Calculated properties

Crystal & Space group & Functional & Remark & Result \\
\hline
WTi3O8 & #65 & r²SCAN & doubtful & electronic DOS in a window of about ±0.4 eV centered on the Fermi energy 0.381 states/eV per atom; spin polarization near the Fermi level 63.48 % \\
CsCl-type TiZn & - & GGA-PBE & without LO-TO splitting & top zone-centre optical mode 222 cm-1 \\